Calculated properties

HSE06 on r2SCAN geometries run on low-density amorphous InGaZnO4 (5.53 g/cm³), Ga atom (bonded to 4 O; 3.64 Å from the defect) at interstitial H (charge -1; as H on metal; nearest metals Zn at 1.6 Å, Zn at 1.7 Å, In at 2.3 Å, Ga at 3.3 Å and Zn at 3.5 Å) (remark: such values missed their lab check; a learned potential made the glass; usually not the lowest form at this charge) finished: C_Q(⁷¹Ga) = 15.2 MHz
HSE06 ΔSCF on r2SCAN geometries run on bixbyite In2O3 in Ia-3, cubic, W–vacancy complex (W_In–V_In), charge 0, on the In site with 6 O at 2.18 Å and the In site with 6 O at 2.13 to 2.23 Å, atom: W with 6 O at 1.81 to 2.15 Å, part of the defect (remark: such values missed their lab check, which had only other elements) finished: W 4f core-level binding energy shift relative to substitutional W on the In site in charge state +3 = -1.14 eV
transition-state theory on rev-vdW-DF2//r2SCAN+rVV10 run on amorphous SiO2 with 4.1 OH/nm², (cyclopentadienyl)indium adsorbed on a full inhibitor layer of (dimethylamino)trimethylsilane (bound by SiMe3(NMe2) + H* → SiC3H9* + C2H7N; 2.8 per nm²), less one molecule per cell,, 1.45 nm² cell (remark: not checked against measurements; one patch of a glass that a learned potential made; the slab has a lower form; with estimated vibrations) finished: Arrhenius activation energy for molecular desorption (250 °C) = 0.43 eV, log10(k_des/s⁻¹) for molecular desorption at 150 °C = 11.0, log10(k_des/s⁻¹) for molecular desorption at 250 °C = 12.0, log10(k_des/s⁻¹) for molecular desorption at 350 °C = 12.6
DFT (PBEsol) run on (101) interface between twin-related β-Ga2O3 domains (remark: not checked against measurements) finished: grain boundary formation energy = 0.252 J m-2
r2SCAN+rVV10 run on Si32P4O74 supercell representing PSG with Si/P = 8, one Xe atom, at one cell's bottleneck, in a ring of 8 Si and 8 O atoms, centred 1.81 Å from the nearest atom of the undisturbed glass, closest contact Xe to O 2.74 Å, at the transition state (remark: the glass is a bond-switching model) finished: Bader charge on Xe = 0.06 e, maximum atomic displacement of the glass = 1.12 angstrom, E_strain (glass) = 1.65 eV
HSE06 hybrid DFT run on GaSb, H at the Sb position (remark: an unsure finite-size correction; spin-orbit coupling matters here, and is left out) finished: (0/2−) thermodynamic transition level above the valence band edge = 0.38 eV, (0/2−) thermodynamic transition level below the conduction band edge = 0.50 eV
r2SCAN+rVV10 run on clean AlN(10-10), etch step *AlCl + HCl(g) → *AlCl-Cl + H (on 1 N) (HCl splitting its H-Cl bond; once the site has reacted with 1 HCl), 0.93 nm² cell (remark: not checked against measurements; a barrierless path may exist; a higher saddle may lie on the way; the saddle covers only a later part of the step) finished: activation energy barrier with the start of the path taken as zero = 0.34 eV, ΔE_TS vs. isolated reactants = -2.89 eV
B2GP-PLYP-D3(BJ)//ωB97X-D3(BJ) run on cleavage of the TaClI–Cl bond in gas-phase TaCl2I (remark: not checked against measurements; a ground state's spin is unsure) finished: BDE at 0 K = 4.82 eV